DFT results

When the (010) surface plane of WMoSiGe₃ [Cm, No. 8] (9.8 Å thick layer) is calculated with HSEsol, the D(E) averaged from about 0.2 eV below to about 0.2 eV above EF is 0.449 states/eV per atom.